{"compound": "Au3TaSe2S2", "space_group": "#35", "method": "WC", "remark": "doubtful: it includes the strain energy of another functional's geometry", "ΔE_mix vs. P-43m Au3TaSe4 and P-43m Au3TaS4 [meV/atom]": -4.413}